Simulation summary

Formula; System; Method; Remark; Thermochemical threshold energy at 0 K [eV]
the gas-phase dissociative ionization e⁻ + Mo(CO)3(PF3) → Mo(CO)2(PF3) + CO⁺ + 2 e⁻; -; B2GP-PLYP-D3(BJ)//ωB97X-D3(BJ); not checked against measurements; 15.66
dissociative attachment of a free electron to IrCl3Br (gas phase, products IrCl2Br⁻ and Cl); -; PBE0-D3(BJ)//ωB97X-D3(BJ); "not checked against measurements; a ground state's spin is unsure"; -0.94
gas-phase reaction e + AgCl(N2) → N2⁺ + AgCl + 2e; -; ωB97M-V//ωB97X-D3(BJ); not checked against measurements; 16.40
gas-phase dissociative electron attachment e⁻ + AlH2(SiMe3) → AlH(SiMe3) + H⁻; -; CCSD(T)//ωB97X-D3(BJ); not checked against measurements; 2.76
the gas-phase dissociative ionization e⁻ + TiBr2 → TiBr⁺ + Br + 2 e⁻; -; B2GP-PLYP-D3(BJ)//ωB97X-D3(BJ); not checked against measurements; 11.37
gas-phase dissociative ionization e⁻ + AlHMeCl → AlHCl⁺ + CH3 + 2 e⁻; -; PBE0-D3(BJ)//ωB97X-D3(BJ); not checked against measurements; 10.93
gas-phase dissociative ionization e⁻ + Mo(NtBu)2F2 → Mo(NtBu)2F + F⁺ + 2 e⁻; -; PBE0-D3(BJ)//ωB97X-D3(BJ); not checked against measurements; 22.79
gas-phase dissociative ionization e⁻ + SiMeF → SiMe⁺ + F + 2 e⁻; -; ωB97M-V//ωB97X-D3(BJ); not checked against measurements; 13.17
gas-phase dissociative electron attachment e⁻ + AlCpCl2 → AlCpCl⁻ (rearranged) + Cl; -; PBE0-D3(BJ)//ωB97X-D3(BJ); not checked against measurements; 3.03
gas-phase dissociative electron attachment e⁻ + InMe2F → InMeF⁻ + CH3; -; PBE0-D3(BJ)//ωB97X-D3(BJ); not checked against measurements; 0.75
gas-phase EI fragmentation BF3(NH3) + e⁻ → [BF2(NH3)]⁺ + F + 2e⁻; -; B2GP-PLYP-D3(BJ)//ωB97X-D3(BJ); "not checked against measurements; a structure keeps a stray imaginary mode"; 12.65
gas-phase ion-pair dissociation e⁻ + SiFI2 → SiI2⁺ + F⁻ + e⁻; -; r²SCAN-D4//ωB97X-D3(BJ); not checked against measurements; 10.08
gas-phase dissociative electron attachment e⁻ + Co(CO)2(NO)(CNMe) → Co(CO)2(CNMe)⁻ + NO; CNMe: methyl isocyanide; ωB97M-V//ωB97X-D3(BJ); "not checked against measurements; the double hybrid and the other functionals disagree; spin-contaminated"; 0.79
the gas-phase dissociative ionization e⁻ + Hf(iPr)(OMe)3 → Hf(iPr)(OMe)2⁺ (rearranged) + OCH3 + 2 e⁻; -; PBE0-D3(BJ)//ωB97X-D3(BJ); not checked against measurements; 10.66
the gas-phase dissociative electron attachment e⁻ + CrO2(OH)2 → CrO(OH)2 + O⁻; -; ωB97M-V//ωB97X-D3(BJ); "not checked against measurements; unsure, as CCSD(T) disagrees; the double hybrid and the other functionals disagree"; 2.36
the gas-phase dissociative ionization e⁻ + Al(vinyl)3 → Al(vinyl)2⁺ + C2H3 + 2 e⁻; -; PBE0-D3(BJ)//ωB97X-D3(BJ); not checked against measurements; 10.08